DFT results

Compound & System & Theory & Remark & Gallium 2p core-level binding energy minus its mean value in the film without defects [eV] \\
\hline
amorphous InGaZnO4 & Ga atom (with a share of the trapped electrons; neighbours O at 1.94, 1.94, 1.96 and 2.03 Å; nearest metal Ga at 2.49 Å; 2.66 Å from the defect) at an O vacancy holding one H (charge -1; as H on metal; the missing O was bonded to 2 Ga and 1 Zn; nearest metals Ga at 1.9 Å, Zn at 2.1 Å, Ga at 2.7 Å, Ga at 3.1 Å and Zn at 3.4 Å) & HSE06 ΔSCF on r2SCAN geometries & not checked against measurements; a learned potential made the glass; it may ionize in a larger cell; metals trap two of the electrons, and in HSE06 such forms are almost never as stable as charge +1; without the cell's charged background, about 0.2 eV higher per unit of positive charge & -0.89 \\